compound & functional & work of separation [J/m²] \\
\hline
Pt/Ru/BaZrO$_3$ (BO$_2$ termination, ε = −2%, Ti-modified oxide surface) & PBEsol & 3.87 \\